When neutral In_P (site 2 of 2) in Ga₃In₃P₂Sb₄ (space group P2) (24-atom supercell, referenced to the pure elements) is calculated with PBE (remark: doubtful), the formation energy is 1.07 eV.